N12 run on BaCa2S3 (space group Immm) finished: volume = 25.6 Å³/atom
PET-OMAD-S (machine-learned potential) run on zinc-blende InP (space group F-43m) finished: mean lattice thermal conductivity at 300 K = 61.87 W/(m K), mean lattice thermal conductivity at 300 K with a single isotope of each element = 62.52 W/(m K); vs measured: thermal conductivity 68 W/(m K) (cubic, 300 K)